Calculated properties

Cs2Hg2SnCl4 (space group I4/mmm) by r2SCAN+rVV10 => wavelength of the reflectance dip 520 nm, dip reflectance 13 %
Nb2InC (space group R3m) by r2SCAN => wavelength of the reflectance dip 530 nm, dip reflectance 46 %
SrZrTaIr2 (space group I-4m2) by r2SCAN => wavelength of the reflectance dip 530 nm, dip reflectance 38 %
Y2TaRu3 (space group Cmmm) by r2SCAN => wavelength of the reflectance dip 470 nm, dip reflectance 46 %
Sc4GeSbTe2 (space group P2/m) by r2SCAN => wavelength of the reflectance dip 480 nm, dip reflectance 36 %
Ca4AuSn3 (space group P4/mmm) by r2SCAN => wavelength of the reflectance dip 450 nm, dip reflectance 39 %
Y2Au4AlSi3 (space group P-4m2) by r2SCAN => wavelength of the reflectance dip 720 nm, dip reflectance 46 %
ScNi3CuB (space group P6/mmm) by r2SCAN => wavelength of the reflectance dip 430 nm, dip reflectance 46 %
Co2Al5 (space group P63/mmc) by r2SCAN => wavelength of the reflectance dip 420 nm, dip reflectance 45 %
Sm3Ru (space group Pnma) by r2SCAN => wavelength of the reflectance dip 620 nm, dip reflectance 54 %
VMn2CoIr2Ga2 (space group P-4m2) by r2SCAN => wavelength of the reflectance dip 720 nm, dip reflectance 47 %
LaY6Te8 (space group Fm-3m) by r2SCAN+rVV10 => wavelength of the reflectance dip 660 nm, dip reflectance 11 %
HfZr5Zn6 (space group Cmmm) by r2SCAN => wavelength of the reflectance dip 420 nm, dip reflectance 50 %
MgNiP (space group Pnma) by r2SCAN => wavelength of the reflectance dip 660 nm, dip reflectance 29 %
SmCu2Sn2 (space group P4/nmm) by r2SCAN => wavelength of the reflectance dip 700 nm, dip reflectance 51 %
La5Sb3Br (space group P63/mcm) by r2SCAN+rVV10 => wavelength of the reflectance dip 620 nm, dip reflectance 26 %
Mg3NiAl3Ge2 (space group P-62m) by r2SCAN => wavelength of the reflectance dip 500 nm, dip reflectance 57 %
V5MnRu4 (space group P4/mmm) by r2SCAN => wavelength of the reflectance dip 520 nm, dip reflectance 57 %
Sc4RhZnGa2 (space group R-3m) by r2SCAN => wavelength of the reflectance dip 460 nm, dip reflectance 43 %
Cu4GaTe5 (space group R3m) by r2SCAN+rVV10 => wavelength of the reflectance dip 540 nm, dip reflectance 15 %
Y4SnBi3 (space group Pm-3m) by r2SCAN+rVV10 => wavelength of the reflectance dip 560 nm, dip reflectance 34 %
Sc3InS (space group Pm-3m) by r2SCAN => wavelength of the reflectance dip 420 nm, dip reflectance 37 %
Y3Pt4Ga4 (space group Immm) by r2SCAN => wavelength of the reflectance dip 510 nm, dip reflectance 44 %
CaLaPt (space group P4/mmm) by r2SCAN => wavelength of the reflectance dip 410 nm, dip reflectance 27 %
Ba2Au6ZnGa (space group R-3m) by r2SCAN => wavelength of the reflectance dip 570 nm, dip reflectance 52 %
Sr2Pd3Ga2 (space group C2/m) by r2SCAN => wavelength of the reflectance dip 420 nm, dip reflectance 39 %
Ca2Ir2Si (space group C2/c) by r2SCAN => wavelength of the reflectance dip 610 nm, dip reflectance 40 %
Ti4Rh5Ga (space group P4/mmm) by r2SCAN => wavelength of the reflectance dip 650 nm, dip reflectance 41 %
η-Ti3Cu3O by r2SCAN => wavelength of the reflectance dip 390 nm, dip reflectance 47 %
TiMoSn4 (space group I4/mcm) by r2SCAN => wavelength of the reflectance dip 500 nm, dip reflectance 46 %
L12 Mn3Ge by r2SCAN => wavelength of the reflectance dip 660 nm, dip reflectance 52 %
CaIn2Bi2 (space group Cmcm) by r2SCAN+rVV10 => wavelength of the reflectance dip 420 nm, dip reflectance 66 %